Calculated properties

Formula  Symmetry  Functional  Result
tetragonal BaMg2AuGa  I4mm  DFT-r2SCAN  imaginary part of the dielectric constant due to interband transitions at 3 eV 6.6; imaginary part of the dielectric constant due to interband transitions at 5 eV 5.2
hexagonal UAuGe  P63/mmc  DFT-r2SCAN  imaginary part of the dielectric constant due to interband transitions at 0.5 eV 38; imaginary part of the dielectric constant due to interband transitions at 0.75 eV 20; imaginary part of the dielectric constant due to interband transitions at 1 eV 21; imaginary part of the dielectric constant due to interband transitions at 1.25 eV 23; imaginary part of the dielectric constant due to interband transitions at 1.5 eV 25; imaginary part of the dielectric constant due to interband transitions at 2 eV 22